Calculated properties

1. C6H4O2NCl [P-1]: r2SCAN+rVV10 field gradient Vzz (N) -8.15 ×10²¹ V/m², field gradient's asymmetry (N) 0.29, quadrupole coupling size (N) 4.03 MHz, highest NQR line (N) 3.31 MHz, field gradient Vzz (Cl) 36.8 ×10²¹ V/m², field gradient's asymmetry (Cl) 0.21
2. Mg1 Sc6 Se8 [Fm$\bar{3}$m]: r2SCAN volume 21.5 Å³/atom
3. As1 Au5 Ca6 [Immm]: r2SCAN interband ε2 (0.5 eV) 62, interband ε2 (0.75 eV) 31, interband ε2 (1 eV) 18, interband ε2 (1.25 eV) 18, interband ε2 (1.5 eV) 16, interband ε2 (2 eV) 11
4. LiGe2MoO6 [C2/c]: r2SCAN+U shifted to the HSE06 gap refractive index at 589 nm (at 12° from a) 1.95, refractive index at 589 nm (at 26° from c) 1.98, refractive index at 589 nm (along b) 1.99